DFT results

- amorphous HfO2 with 6.7 OH/nm², reaction O-H* + Hf(OtBu)4 → O-Hf(OtBu)3* + tBuOH (Hf(OtBu)4 = tetrakis(tert-butoxo)hafnium) at a full inhibitor layer of acetic acid (bound by AcOH + OH* → C2H3O2* + H2O; 6.7 per nm²), less one molecule per cell,, 10 Pa gas pressure, 1.19 nm² cell: transition-state theory on r2SCAN+rVV10 (remark: not checked against measurements; a higher saddle may lie on the way; a surface atom is drawn up, over an unknown barrier; an unconfirmed saddle; one patch of a glass that a learned potential made; with estimated vibrations) log10 of the backward rate constant (s⁻¹) at 250 °C 10.2, log10 of the reactive uptake coefficient at 250 °C -10.7
- Al2O3 (amorphous, 7.2 surface F per nm²), reaction HfCl4 → HfCl3* + Cl*, 10 Pa gas pressure, 1.11 nm² cell: transition-state theory on ωB97M-V//r2SCAN+rVV10 (remark: r2SCAN+rVV10 missed its lab check on sticking probabilities; an unconfirmed saddle; one patch of a glass that a learned potential made; the slab has a lower form; with estimated vibrations) log10 of the backward rate constant (s⁻¹) at 250 °C 8.4
- clean Ru(0001) surface, reaction HfCp(NMe2)3 → C11H22HfN3* + H* (by C-H scission; HfCp(NMe2)3 = (cyclopentadienyl)tris(dimethylamido)hafnium) at a full inhibitor layer of butanethiol (bound by BuSH → C4H9S* + ½ H2; 5.7 per nm²), less one molecule per cell,, 10 Pa gas pressure, 1.57 nm² cell: transition-state theory on rev-vdW-DF2//r2SCAN+rVV10 (remark: not checked against measurements; a higher saddle may lie on the way; a product has no bond to the surface, and might desorb; an unconfirmed saddle; with estimated vibrations) log10 of the backward rate constant (s⁻¹) at 250 °C -1.3
- bare (100) face of TiN, reaction MoO2Br2 → MoO2Br2* (between the inhibitors) at a full inhibitor layer of aniline (bound by aniline → C6H6N* + ½ H2; 4.5 per nm²), 10 Pa gas pressure, 1.78 nm² cell: transition-state theory on r2SCAN+rVV10 (remark: not checked against measurements; from a constrained structure, not a true saddle; the top may be a constrained point on the way into the layer; with estimated vibrations) log10 of the backward rate constant (s⁻¹) at 400 °C -9.7, log10 of the reactive uptake coefficient at 400 °C -9.4
- hydroxylated hexagonal La2O3(0001) slab with a surface OH concentration of 10.0 nm⁻², reaction HfCl4 → HfCl3* + Cl*, 10 Pa gas pressure, 1.20 nm² cell: transition-state theory on ωB97M-V//r2SCAN+rVV10 (remark: r2SCAN+rVV10 missed its lab check on sticking probabilities; other bonds change too; the slab has a lower form; the surface has many forms, and lower ones may exist) log10 of the backward rate constant (s⁻¹) at 250 °C 2.7
- native oxide of tungsten, modeled as amorphous WO3 with 4.1 OH per nm², reaction MoF6 → MoF5* + F*, 10 Pa gas pressure, 1.46 nm² cell: transition-state theory on r2SCAN+rVV10 (remark: this method missed its lab check on sticking probabilities; from a constrained structure, not a true saddle; one patch of a glass that a learned potential made; with estimated vibrations) log10 of the backward rate constant (s⁻¹) at 250 °C 10.9, log10 of the site-normalised forward rate (s⁻¹) at 250 °C, reverse step neglected 4.2
- model Ru native oxide: disordered RuO2 overlayer on Ru(0001), 3.8 OH per nm², reaction O-H* + MoOCl4 → O-MoOCl3* + HCl, 10 Pa gas pressure, 1.57 nm² cell: transition-state theory on optB88-vdW//r2SCAN+rVV10 (remark: r2SCAN+rVV10 missed its lab check on sticking probabilities; its electronic state is in doubt; one patch of a glass that a learned potential made; other bonds change too; with estimated vibrations) log10 of the backward rate constant (s⁻¹) at 250 °C 8.2, log10 of the reactive uptake coefficient at 250 °C 0.0
- clean Mo(110) surface, reaction MoO2Cl2 → MoOCl2* + O* at a full inhibitor layer of HCOOH (bound by HCOOH → CHO2* + ½ H2; 7.2 per nm²), 10 Pa gas pressure, 1.54 nm² cell: transition-state theory on optB88-vdW//r2SCAN+rVV10 (remark: not checked against measurements; from a constrained structure, not a true saddle; with estimated vibrations) log10 of the backward rate constant (s⁻¹) at 400 °C 10.4
- clean W(110) surface, reaction HfCp(NMe2)3 → C11H22HfN3* + H* (by C-H scission; HfCp(NMe2)3 = (cyclopentadienyl)tris(dimethylamido)hafnium) at a full inhibitor layer of methanethiol (bound by MeSH → CH3S* + ½ H2; 8.1 per nm²), less one molecule per cell,, 10 Pa gas pressure, 1.48 nm² cell: transition-state theory on r2SCAN+rVV10 (remark: not checked against measurements; a product has no bond to the surface, and might desorb; an unconfirmed saddle; the reference layer relaxed to a lower form; with estimated vibrations) log10 of the backward rate constant (s⁻¹) at 250 °C 1.6
- bare Co(0001), reaction Hf(NMe2)4 → C8H23HfN4* + H* (by C-H scission; Hf(NMe2)4 = tetrakis(dimethylamido)hafnium) at a full inhibitor layer of acetic acid (bound by AcOH → C2H3O2* + ½ H2; 6.8 per nm²), 1.47 nm² cell, gas at 10 Pa: transition-state theory on r2SCAN+rVV10 (remark: not checked against measurements; a product has no bond to the surface, and might desorb; the inhibitors move aside, over an unknown barrier; with estimated vibrations) log10 of the backward rate constant (s⁻¹) at 250 °C 6.5
- amorphous MoO3 with 4.1 OH per nm² (a model of molybdenum's native oxide), reaction Ru(dmbd)(CO)3 → Ru(dmbd)(CO)2* + CO (Ru(dmbd)(CO)3 = tricarbonyl(2,3-dimethylbutadiene)ruthenium), 1.46 nm² cell, gas at 10 Pa: transition-state theory on rev-vdW-DF2//r2SCAN+rVV10 (remark: this method missed its lab check on sticking probabilities; an approximate top, which may be no true saddle; its electronic state is in doubt; one patch of a glass that a learned potential made) log10 of the backward rate constant (s⁻¹) at 250 °C 9.1, log10 of the reactive uptake coefficient at 250 °C -8.9
- clean (001) surface of C54-TiSi2, reaction [C4H9S]* + Ru(tmm)(CO)3 → [C4H9S]Ru(tmm)(CO)2* + CO (Ru(tmm)(CO)3 = tricarbonyl(trimethylenemethane)ruthenium) at a full inhibitor layer of butanethiol (bound by BuSH → C4H9S* + H*; 5.1 per nm²), less one molecule per cell,, 10 Pa gas pressure, 1.57 nm² cell: transition-state theory on rev-vdW-DF2//r2SCAN+rVV10 (remark: not checked against measurements; a higher saddle may lie on the way; an unconfirmed saddle; other bonds change too; the slab has a lower form; with estimated vibrations) log10 of the backward rate constant (s⁻¹) at 250 °C 11.5
- clean Cu(111) surface, reaction HfI4 → HfI3* + I* at a full inhibitor layer of ethanol (bound by EtOH → C2H5O* + ½ H2; 4.7 per nm²), 10 Pa gas pressure, 1.48 nm² cell: transition-state theory on r2SCAN+rVV10 (remark: not checked against measurements; a product has no bond to the surface, and might desorb; from a constrained structure, not a true saddle; includes a rearrangement of the surface; the inhibitors move aside, over an unknown barrier; with estimated vibrations) log10 of the backward rate constant (s⁻¹) at 250 °C 2.1
- OH-terminated wz-CoO(0001), 5.7 bridge-bonded OH per nm², a model for cobalt's native oxide, reaction O-H* + Ru(tmm)(CO)3 → O-Ru(CO)3(tmm·H)* (Ru(tmm)(CO)3 = tricarbonyl(trimethylenemethane)ruthenium) at a full inhibitor layer of acetic acid (bound by AcOH + OH* → C2H3O2* + H2O; 5.7 per nm²), less one molecule per cell,, 10 Pa gas pressure, 1.40 nm² cell: transition-state theory on r2SCAN+rVV10 (remark: not checked against measurements; a higher saddle may lie on the way; an unconfirmed saddle; other bonds change too; with estimated vibrations) log10 of the backward rate constant (s⁻¹) at 250 °C -5.2
- Cu2O(100) with 5.6 bridging OH per nm² (a model of copper's native oxide), reaction O-H* + WCl5 → O-WCl4* + HCl, 1.43 nm² cell, gas at 10 Pa: transition-state theory on rev-vdW-DF2//r2SCAN+rVV10 (remark: this method missed its lab check on sticking probabilities; a lower, reacted state exists; with estimated vibrations) log10 of the backward rate constant (s⁻¹) at 250 °C 7.6, log10 of the reactive uptake coefficient at 250 °C 0.0
- amorphous TiO2 with 4.1 OH/nm², reaction O-H* + Hf(NMe2)4 → O-Hf(NMe2)3* + HNMe2 (Hf(NMe2)4 = tetrakis(dimethylamido)hafnium) at a full inhibitor layer of pyridine (bound by pyridine + H* → C5H6N*; 1.4 per nm²), 10 Pa gas pressure, 1.46 nm² cell: transition-state theory on r2SCAN+rVV10 (remark: not checked against measurements; from a constrained structure, not a true saddle; includes a rearrangement of the surface; one patch of a glass that a learned potential made; the reference layer relaxed to a lower form; with estimated vibrations) log10 of the backward rate constant (s⁻¹) at 250 °C 4.0